DFT results

the (001) surface of Sb-containing Si at +3.5% strain and a relative Ga chemical potential of −0.28 eV was studied in VASP (PBE), where its surface free energy equals 1.13 J m⁻², its clearing potential Δμ_clear equals -0.443 eV, its distance to the nearest boundary in the phase diagram equals 0.13 eV and its E_segr equals -1.03 eV.